r2SCAN+rVV10 predicts that a free-standing (100) film of 6 cation layers cut from polar orthorhombic (Pca21) HfO2 (polar axis c, 1×2 cell, bare, doped with 2 Lu for Hf and 1 O vacancy per 51 Å² cell, dopants in the outermost cation layer) (remark: not checked against measurements; the doped film is only metastable) has a solution energy of Lu taking up bixbyite Lu2O3 and giving off monoclinic HfO2 of 0.179 eV per Lu and a doping-induced shift of the dopant-side vacuum level relative to the far-side vacuum level of -0.71 eV.

r2SCAN on r2SCAN+rVV10 geometries gives an M-phase (P21/c) ZrO2 (-111) film with 6 layers of metal ions and vacuum on both sides (bare slab, 2 Lu_Zr + 1 V_O per 44 Å² cell, Lu in the 2nd cation layer) (remark: not checked against measurements; includes a move of the O vacancy to the surface) a solution energy of Lu taking up bixbyite Lu2O3 and giving off monoclinic ZrO2 of 0.194 eV per Lu and a doping-induced shift of the dopant-side vacuum level relative to the far-side vacuum level of -0.71 eV.

r2SCAN on r2SCAN+rVV10 geometries gives a free-standing (10-10) film of 6 cation layers cut from wurtzite (P63mc) AlN (3×2 cell, bare, doped with 1 Lu for Al per 92 Å² cell, dopants in the middle layers) (remark: not checked against measurements) a solution energy (taking up rock-salt LuN and giving off wurtzite AlN) of 1.681 eV per Lu and a magnitude of the doping-induced change in the vacuum-level step of 0.07 eV.